| formula | symmetry | system | theory | remark | result |
|---|---|---|---|---|---|
| Zn6SeTe5 | P-4m2, no. 115 | - | DFT (PBEsol) | - | effective mass of electrons 0.09 m_0 |
| LiTaIrAl | F-43m | at 12 GPa | r2SCAN meta-GGA | - | V/N 14 A^3/atom |
| La3YS6 | P3m1, no. 156 | - | DFT-LDA | - | V/N 24 A^3/atom |
| GeN2 | Pa-3, no. 205 | on the lattice of SiN2 | DFT-LDA | - | wavenumber of the lowest-lying optical phonon at the Brillouin zone centre (negative if imaginary) 248.6 cm^-1 |
| ordered Zn0.5Cd0.5Se | Cmmm, no. 65 | - | AM05 | - | V/N 27 A^3/atom |
| La2NiZn | Fm-3m, no. 225 | - | optB88-vdW | - | V/N 24 A^3/atom |
| SnSSe | I4_1md, no. 109 | - | PET-MAD-S 1.6 (machine-learned potential) | - | V/N 25 A^3/atom |
| Ta3In | Pm-3n | - | r2SCAN meta-GGA | - | electronic DOS in a window of about ±0.2 eV centered on the Fermi energy 1.356 states/eV per atom |
| Sr2H3F | Pn-3m | - | EV93 | - | effective mass of electrons 0.60 m_0 |
| NbRh4Al5 | P4/mmm | - | BEEF-vdW | without LO-TO splitting | ω_max(Γ) 389 cm^-1 |
| Na3TeF | Pm-3m | - | DFT-LDA | without LO-TO splitting | ω_max(Γ) 268 cm^-1 |
| Ta6C5 | C2/m, no. 12 | -2% biaxial strain in the (001) plane | SevenNet-l3i5 (machine-learned potential) | - | V/N 12 A^3/atom |